Computed values

Task: estimate the r2SCAN result for Ti₂VPd (No. 123).
Answer: formation energy per atom -0.35 eV per atom